First-principles data

RPBE run on Ga₃Co₂Nd (100) surface in #63 (remark: relaxed again to a c axis 7% longer than its try's) finished: adsorption energy of atomic nitrogen at the GGA-RPBE level = -0.81 eV